- PbSi6CGe6 (space group Cm, no. 8), +0.5% biaxial strain in the (001) plane: DFT (r2SCAN) longest distance from Si to its first shell of neighbours 2.444 Å, strain normal to the (001) plane -0.189 %
- VCu3 (space group P63/mmc, no. 194), on the lattice of VPd3: DFT (r2SCAN) density of states within about 0.2 eV of the Fermi level 0.879 states/eV per atom, spin polarisation near the Fermi level 45.44 %, shear modulus (Hill average) 28.25 GPa, Young's modulus (Hill average) 73.34 GPa, elastic constant C11 98.47 GPa, elastic constant C12 57.78 GPa